First-principles data

## N diffusion along the (10-11)[1-210] symmetric tilt grain boundary in hcp Ru
r²SCAN results
remark: this method missed its lab check
ΔE_sub of N relative to the most stable N state there: 1.00 eV
relative energy of interstitial N, referenced to the most stable N state there: 0.00 eV